First-principles data

When Na2Ca3PuS6 [C2/m] is calculated with r2SCAN, the average Bader volume of Na is 9.1 Å3, the average Bader volume of Ca is 13.3 Å3, the average Bader volume of Pu is 19.0 Å3 and the average Bader volume of S is 32.8 Å3.